{"formula": "(11-20)-oriented InAgNi surface", "sg": "No. 156", "case": "film thickness 8.9 Å", "xc": "GGA-PBEsol", "surface energy per unit area [J/m²]": 1.00}